Task: estimate the r2SCAN+rVV10 result for CoTeSe2 in P21/m.
Answer: volume-normalized absorption cross section of a small nanosphere in water (400–700 nm) 15 μm²/μm³ and volume-normalized absorption cross section of a small nanosphere in water (700–1350 nm) 6.0 μm²/μm³